a-InGaZnO<sub>4</sub> cooled at a rate of 3 × 10¹² K/s, nearest metal to an H on metal at an O vacancy holding one H (charge -1; with two electrons trapped on metals) by HSE06 ΔSCF on r²SCAN geometries (remark: not checked against measurements; a learned potential made the glass; some sites may ionize in a larger cell; some sites include a lasting rearrangement of the glass; most sites are probably less stable than at charge +1) -> 1σ width of the Zn 2p core-level shift (CLS) distribution for the 14 sites where that species is Zn 0.20 eV